Calculations on a sheet of CrTe2 with RPBE yield a N(E) within ~0.4 eV of E_F of 0.401 states/eV per atom and a largest local magnetic moment (spin contribution) of 2.466 μB.
With r2SCAN meta-GGA, we obtain for rhombohedral AgSn in R-3m a formation energy per atom of 0.1 eV/atom.
Calculations on monoclinic YScAlN3 in C2/m with PET-OMAD-S (machine-learned potential) yield a softest optical mode frequency at q = 0 (negative if unstable) of -140.2 cm-1.
Calculations on LaLuAl2O6 in R32 with GGA-PBEsol yield a softest optical mode frequency at q = 0 (negative if unstable) of -124.4 cm-1, an average ε_∞ of 4.365, a n_avg (long-wavelength limit, mean over directions) of 2.089 and a refractive index difference n_e − n_o of -0.041.
With DFT-LDA, we obtain for trigonal TiS2 in P-3m1 a N(E) within ~0.2 eV of E_F of 0.205 states/eV per atom and a ⟨v_F⟩ of 3.550 10⁵ m/s.
With DFT-LDA, we obtain for monoclinic Se in C2/m (at a pressure of 1.5 GPa) (remark: doubtful: the k-mesh, or the interpolation on it, may be too coarse) a DOS(E_F) of 0.095 states/eV per atom and a ⟨v_F⟩ of 6.091 10⁵ m/s.
With GGA-PBE, we obtain for BaMgMnSn2 in P4/nmm an atomic volume of 28 A^3/atom.
With PBE+D3(BJ), we obtain for monoclinic TaPtSe2Te2 in Pm an average Ta-site bond length (6 nearest neighbors) of 2.699 Å.